According to MS-PBEl, a (100) slab of YFe4As2 (P4_2/mnm, #136) (3.6 Å thick film) (remark: doubtful: it includes the strain energy of another functional's geometry) has a surface energy γ of 1.44 J/m^2.
At the LDA level, a (001) slab of YIrGa (Pnma, #62) (3.8 Å thick film) (remark: doubtful: it includes the strain energy of another functional's geometry) shows a surface energy γ of 1.66 J/m^2.
According to vdW-DF3-opt1, a (11-20) slab of Au3Sb2 (R-3m, #166) (5.9 Å thick film) (remark: doubtful: it includes the strain energy of another functional's geometry) has a surface energy γ of 0.82 J/m^2.
According to PBEsol, a (001) slab of CaMg4Ag2 (P4_2/mnm, #136) (4.5 Å thick film) has a surface energy γ of 0.85 J/m^2.
At the PET-OMat-S (machine-learned potential) level, a (100) slab of BaScSi (P4/nmm, #129) (11.9 Å thick film) shows a surface energy γ of 0.68 J/m^2.
According to r2SCAN, a (110) slab of LaTa2Fe3 (P4/mmm, #123) (6.4 Å thick film) (remark: doubtful: the reference from which the result counts may be unsound) has a surface energy γ of 1.49 J/m^2.
At the HSE06 level, the (110) surface of MnFe2PdNi2 (P4/mmm) (3.7 Å film) (remark: doubtful: it includes the strain energy of another functional's geometry) shows a surface energy γ of 1.68 J/m^2.
According to r2SCAN+SOC, a (10-10) slab of Ca2Pd3Sb (P6_3/mmc, #194) (9.7 Å thick film) (remark: doubtful: it includes the strain energy of another functional's geometry) has a surface energy γ of 1.05 J/m^2.
According to r2SCAN, the (001) surface of ScAg2Zn (Cmcm) (9.2 Å film) has a surface energy γ of 1.21 J/m^2.
At the HSE06 level, a (0001) slab of Ba3RuN3 (P6_3/m, #176) (10.9 Å thick film) (remark: doubtful: it includes the strain energy of another functional's geometry) shows a surface energy γ of 0.44 J/m^2.
At the rev-vdW-DF2 level, the (100) surface of SrRh2Sn2 (I4/mmm) (6.6 Å film) (remark: doubtful: it includes the strain energy of another functional's geometry) shows a surface energy γ of 1.18 J/m^2.
At the LDA level, the (11-20) surface of Ca2Zn2SiGe (P-6m2) (4.2 Å film) (remark: doubtful: it includes the strain energy of another functional's geometry) shows a surface energy γ of 1.15 J/m^2.